DFT results

Within GGA-PBEsol, Ge substituting for Si (next to 2 Ni) in Hf3Ni2Si3 (space group Cmcm) (16.7% Ge) is found to have an average DOS within approximately ±0.4 eV of the Fermi level of 0.472 states/eV per atom.